formula  symmetry  case  functional  mean C–Al distance over 4 neighbors of the defect C atom in a 64-site cell with one k-point [Å]
zinc-blende AlAs  F-43m  C on As's site, charge -1, Td symmetry  HSE06 at r2SCAN's lattice  2.026